crystal	case	theory	remark	result
amorphous Ga-Zn mixed oxide with a molar Ga-to-Zn ratio of 1:5	Zn atom (bonded to 4 O at 1.95 to 2.05 Å), quenched, defect-free, sample ID 4	LAK on r²SCAN geometries	such values missed their lab check; a learned potential made the glass	quadrupole coupling C_Q of ⁶⁷Zn -15.7 MHz
amorphous In-Zn mixed oxide with a molar In-to-Zn ratio of 1:3	Zn atom (with a share of the trapped electrons; neighbours O at 1.94, 2.02 and 2.04 Å; nearest metal Zn at 2.69 Å; 1.44 Å from the defect) at an O vacancy with one H 3.0 Å away (charge -1; as H on metal; the missing O was bonded to 1 In and 3 Zn; the metals nearest to the vacant site are Zn at 1.4 Å, Zn at 1.5 Å, In at 2.1 Å, Zn at 2.5 Å and Zn at 3.2 Å)	HSE06 on r²SCAN geometries	such values missed their lab check; a learned potential made the glass; it may ionize in a larger cell; metals trap two of the electrons, and in HSE06 such forms are almost never as stable as charge +1	quadrupole coupling C_Q of ⁶⁷Zn -12.1 MHz; field-gradient asymmetry η 0.09
amorphous In-Zn mixed oxide with a molar In-to-Zn ratio of 1:2	Zn atom (bonded to 4 O at 1.94 to 2.02 Å), quenched, defect-free, sample ID 4	LAK on r²SCAN geometries	such values missed their lab check; a learned potential made the glass	quadrupole coupling C_Q of ⁶⁷Zn 15.0 MHz